HSE run on In4Sn in P4/nbm, (001) surface, 13.1 Å film finished: work function = 3.9 eV
HSE12s run on CaRuCuSi₂, film with its surfaces parallel to the (100) planes, t ≈ 8 Å, outermost Ca atoms replaced with La finished: work function = 3.7 eV
r2SCAN+rVV10+SOC run on Sc₄IrBi₂ in I4/mcm, #140, (101) surface plane, film thickness 12.3 Å finished: work function = 3.7 eV
HSE run on TiSnSb in Fddd, #70, (100) surface plane, film thickness 8.2 Å finished: work function = 4.2 eV
HSE run on La₂Au₄Ag₃, film with its surfaces parallel to the (001) planes, around 7 Å in thickness, indices relative to the ordered structure's axes, outermost Au exchanged for Pt finished: work function = 3.9 eV
GGA-PBEsol run on Hf₂Zr₂NbN₅ in I4mm, #107, (110) surface plane, film thickness 4.5 Å finished: work function = 2.9 eV
HSE run on In₂Se, film with its surfaces parallel to the (001) planes, t ≈ 9 Å, outermost In atoms replaced with Ag (remark: doubtful) finished: work function = 4.7 eV
r²SCAN run on Ti₃CuAl₂ in P2/m, #10, (001) surface plane, film thickness 13.7 Å finished: work function = 4.3 eV
HSEsol run on ScV₂B₆ in P6/mmm, #191, (101̄0) surface plane, film thickness 13.6 Å finished: work function = 5.6 eV
GGA-PBEsol run on YZr3 in P63/mmc, (0001) surface, 5.2 Å film finished: work function = 3.6 eV
HSEsol run on MgTiTa in P4/nmm, #129, (110) surface plane, film thickness 6.9 Å finished: work function = 4.1 eV
MVS run on Ca₂NiC₂ in P3̄m1, #164, (010) surface plane, film thickness 8.9 Å finished: work function = 3.1 eV
HISS run on BaZnBiSb in I4/mmm, #139, (100) surface plane, film thickness 9.1 Å finished: work function = 3.7 eV
optB88-vdW run on In₈Al, film with its surfaces parallel to the (100) planes, t ≈ 10 Å, outermost In atoms replaced with Pb finished: work function = 3.7 eV
GGA-PBEsol run on CaZrIr₂Al in I4̄m2, #119, (100) surface plane, film thickness 4.2 Å finished: work function = 3.5 eV
r²SCAN run on TaCo₄Al₅ in P4/mmm, #123, (101) surface plane, film thickness 5.6 Å finished: work function = 4.1 eV
GGA-PBEsol run on CrB-type HfAl, (110) surface plane, film thickness 6.2 Å finished: work function = 3.4 eV
vdW-DF2 run on TiVAs in P4/nmm, (100) surface, 7.1 Å film finished: work function = 3.8 eV
GGA-PBEsol run on Pd₂In in Pnma, #62, (001) surface plane, film thickness 12.4 Å finished: work function = 4.4 eV
HSEsol+SOC run on HfPtCuIn in F4̄3m, #216, (110) surface plane, film thickness 4.6 Å finished: work function = 4.4 eV
WC run on Nb₆NiCu in I4/mmm, #139, (100) surface plane, film thickness 6.9 Å finished: work function = 4.1 eV
HSE run on Ag4Cu5 in P-1, (001) surface, 17.5 Å film finished: work function = 4.0 eV
HSE run on Hf₃Zr₂C₂N₃ in I4mm, #107, (110) surface plane, film thickness 4.6 Å (remark: doubtful: the k-mesh, or the interpolation on it, may be too coarse) finished: work function = 2.5 eV
r2SCAN+SOC run on RuRh2Pd in R-3m, (11-20) surface, 4.0 Å film finished: work function = 4.4 eV
r2SCAN+SOC run on Nb₂CuC MAX phase, (112̄0) surface plane, film thickness 7.8 Å finished: work function = 3.2 eV
r2SCAN+SOC run on Sr₂BiF₂ in I4/mmm, #139, (101) surface plane, film thickness 15.5 Å (remark: doubtful) finished: work function = 2.2 eV
optB88-vdW run on Au3In4Sb2 in Immm, (010) surface, 9.4 Å film finished: work function = 4.4 eV
GGA-PBEsol run on NbIrIn in P6̄2m, #189, (101̄0) surface plane, film thickness 6.7 Å finished: work function = 4.4 eV
r²SCAN run on Ca₂PtAu in P2₁/m, #11, (010) surface plane, film thickness 6.6 Å finished: work function = 3.2 eV
GGA-PBEsol run on AgCu in P4/nmm, #129, (100) surface plane, film thickness 4.3 Å finished: work function = 4.3 eV
v2-sregTM run on FeAl₆Ge₂ in P6̄2m, #189, (101̄0) surface plane, film thickness 17.5 Å finished: work function = 4.0 eV
AM05 run on Mg₄ScZn₅ in P4/mmm, #123, (110) surface plane, film thickness 9.2 Å (remark: doubtful: the cells may differ in a second way, such as a distortion that only some of them made, so their differences needn't come from the stated change) finished: work function = 3.1 eV